Computed values

| Compound | Space group | Functional | Remark | ΔE_mix vs. P3m1 ScInN2 and P3m1 ScGaN2 [meV atom⁻¹] |
|---|---|---|---|---|
| Sc3In2GaN6 | R3 | PBE0 | doubtful: it includes the strain energy of another functional's geometry | -7.856 |